DFT results

RPBE predicts that the (110) surface of MnCoNiGa [F-43m] (slab: large) has a RPBE adsorption energy of C of 1.55 eV, a RPBE adsorption energy of O of -0.28 eV and a RPBE adsorption energy of C relative to that of O of 1.83 eV.
RPBE gives Ni₆IrZn₃Al₂ [P1, no. 1] a RPBE adsorption energy of C of 1.93 eV.
RPBE predicts that the pyrite-type RhTe₂(100) surface has a RPBE adsorption energy of C of 4.35 eV, a RPBE adsorption energy of CH₃ of 1.09 eV and an energy of adsorption of C minus that of CH₃ using the Hammer–Hansen–Nørskov revised PBE (RPBE) functional of 3.27 eV.
RPBE gives the (110) surface of NiZnSb [F-43m] a RPBE adsorption energy of C of 3.21 eV, a RPBE adsorption energy of CH₃ of 1.05 eV and an energy of adsorption of C minus that of CH₃ using the Hammer–Hansen–Nørskov revised PBE (RPBE) functional of 2.16 eV.
RPBE predicts that the HfTaC₂(10-14) surface [R-3m, no. 166] has a RPBE adsorption energy of C of 3.17 eV.
RPBE predicts that the Pt₁₃Ag₂Au₃B₂(0001) surface [P31m, no. 157] (slab: large) has a RPBE adsorption energy of C of 1.73 eV, a RPBE adsorption energy of CH₃ of 0.73 eV and an energy of adsorption of C minus that of CH₃ using the Hammer–Hansen–Nørskov revised PBE (RPBE) functional of 1.00 eV.
RPBE gives the NdPtPb(11-21) surface [P-62m, no. 189] a RPBE adsorption energy of C of 3.46 eV, a RPBE adsorption energy of CH₃ of 0.75 eV and an energy of adsorption of C minus that of CH₃ using the Hammer–Hansen–Nørskov revised PBE (RPBE) functional of 2.71 eV.
RPBE gives the (0001) surface of Ni2In2Ge [P-3m1] a RPBE adsorption energy of C of 3.15 eV, a RPBE adsorption energy of CH₃ of 0.66 eV and an energy of adsorption of C minus that of CH₃ using the Hammer–Hansen–Nørskov revised PBE (RPBE) functional of 2.49 eV.
RPBE gives the SrTiN₂(001) surface [P4/nmm, no. 129] (slab: large) a RPBE adsorption energy of C of 2.96 eV.
RPBE predicts that the (10-14) surface of Pd2GaSn3 [R-3m] (slab: large) has a RPBE adsorption energy of C of 4.47 eV, a RPBE adsorption energy of CH₃ of 0.76 eV and an energy of adsorption of C minus that of CH₃ using the Hammer–Hansen–Nørskov revised PBE (RPBE) functional of 3.71 eV.
RPBE predicts that the (112) surface of Ni2CuZn [P4/mmm] (slab: large) has a RPBE adsorption energy of C of 1.74 eV, a RPBE adsorption energy of O of 0.06 eV and a RPBE adsorption energy of C relative to that of O of 1.68 eV.
RPBE predicts that the Co₆GaAlB₆(010) surface [Cmcm, no. 63] (slab: large) has a RPBE adsorption energy of C of 2.44 eV, a RPBE adsorption energy of O of -0.93 eV and a RPBE adsorption energy of C relative to that of O of 3.37 eV.
RPBE gives the Rh₃GaAs₂(001) surface [P2₁/m, no. 11] a RPBE adsorption energy of C of 2.34 eV.
RPBE predicts that the ZrPtGa(11-22) surface [P-62c, no. 190] has a RPBE adsorption energy of C of 2.02 eV.
RPBE predicts that the Co₂Zn₂B(100) surface [C2/m, no. 12] (slab: large) (remark: relaxed again to a volume 12% larger than its try's) has a RPBE adsorption energy of C of 3.67 eV, a RPBE adsorption energy of CH₃ of 0.95 eV and an energy of adsorption of C minus that of CH₃ using the Hammer–Hansen–Nørskov revised PBE (RPBE) functional of 2.71 eV.
RPBE predicts that the MgRu₃₀Zn₄Si(001) surface [P-1, no. 2] (slab: large) has a RPBE adsorption energy of C of 3.21 eV, a RPBE adsorption energy of O of -0.60 eV and a RPBE adsorption energy of C relative to that of O of 3.81 eV.
RPBE gives ThCu₄Cd [F-43m, no. 216] a RPBE adsorption energy of C of 2.24 eV.
RPBE predicts that the (001) surface of Er10ZrCoNi7Bi11 [P1] has a RPBE adsorption energy of C of 3.60 eV.
RPBE predicts that α-ThSi₂ has a RPBE adsorption energy of C of 2.37 eV.
RPBE gives the NiPt₃Al₆(01-12) surface [P3m1, no. 156] a RPBE adsorption energy of C of 3.12 eV, a RPBE adsorption energy of O of -0.63 eV and a RPBE adsorption energy of C relative to that of O of 3.75 eV.
RPBE predicts that the Ni₆GaSi(112) surface [P4/mmm, no. 123] has a RPBE adsorption energy of C of 2.28 eV, a RPBE adsorption energy of O of 0.16 eV and a RPBE adsorption energy of C relative to that of O of 2.13 eV.
RPBE gives the Co₂AlGe₂(0001) surface [P-3m1, no. 164] a RPBE adsorption energy of C of 3.07 eV, a RPBE adsorption energy of CH₃ of 0.79 eV and an energy of adsorption of C minus that of CH₃ using the Hammer–Hansen–Nørskov revised PBE (RPBE) functional of 2.28 eV.